{"compound": "CuHf2F11", "space_group": "C2/c", "method": "DFT (r2SCAN)", "spin splitting between the valence band edges [eV]": 0.03, "opposite-spin conduction band edge above the CBM [eV]": 5.72}
{"compound": "C17H21N", "space_group": "P-1", "method": "hybrid DFT (HSE06)", "calculated bandgap energy [eV]": 4.84}
{"compound": "MgMn2Fe2(PO4)4", "space_group": "Pm", "method": "r²SCAN+U", "calculated minimum vertical gap between the valence and conduction bands [eV]": 0.56}
{"compound": "Ta4Nb5Pd", "space_group": "P4/mmm", "method": "DFT (r2SCAN)", "imaginary part of the dielectric constant due to interband transitions at 0.5 eV": 120, "imaginary part of the dielectric constant due to interband transitions at 0.75 eV": 64, "imaginary part of the dielectric constant due to interband transitions at 1 eV": 41, "imaginary part of the dielectric constant due to interband transitions at 1.25 eV": 33, "imaginary part of the dielectric constant due to interband transitions at 1.5 eV": 24, "imaginary part of the dielectric constant due to interband transitions at 2 eV": 21}
{"compound": "Sr2CaTi3O9", "space_group": "Fmm2", "method": "DFT (r2SCAN)", "energy separation between the two highest valence bands [eV]": 0.00}
{"compound": "Sr3Rh2Zn", "space_group": "R-3c", "method": "DFT (r2SCAN)", "λ at the reflectance dip [nm]": 420, "reflectivity at the bottom of the spectral dip [%]": 41}
{"compound": "Rb3AlF7", "space_group": "P4/mbm", "method": "DFT (r2SCAN)", "maximum ρλ over the transport axes [×10⁻¹⁶ Ω m²]": 257, "spin polarization of the current [%]": -100}
{"compound": "Nb4Mo11B20", "space_group": "Immm", "method": "DFT (r2SCAN)", "reflectivity (450 nm) [%]": 53, "reflectivity (550 nm) [%]": 63, "reflectivity (633 nm) [%]": 70, "reflectivity (650 nm) [%]": 71}
{"compound": "Mg8Ga2Si", "space_group": "C2/m", "method": "DFT (r2SCAN)", "imaginary part of the dielectric constant due to interband transitions at 3 eV": 14, "imaginary part of the dielectric constant due to interband transitions at 5 eV": 2.1}
{"compound": "scandium thiophosphate", "space_group": "P21/c", "method": "r²SCAN+rVV10", "formation energy relative to the convex hull [meV atom⁻¹]": 0.0, "cohesive energy (E_coh) [eV per atom]": 4.44, "density [g/cc]": 2.59}
{"compound": "Sr2SnGe2", "space_group": "Cmmm", "method": "DFT (r2SCAN)", "maximum ρλ over the transport axes [×10⁻¹⁶ Ω m²]": 29.0}
{"compound": "Mn(NH3)2I2", "space_group": "C2/m", "method": "r²SCAN+U+rVV10", "electron effective mass for density of states calculations [m₀]": 1.2, "conduction band effective density of states Nc at 300 K [cm⁻³]": 3.3e+19, "ΔE to next CB (same spin) [eV]": 0.05, "hole effective mass mh* [m₀]": 2.1, "valence-band density-of-states effective mass [m₀]": 3.3, "effective density of states in the valence band at 300 K [cm⁻³]": 1.5e+20}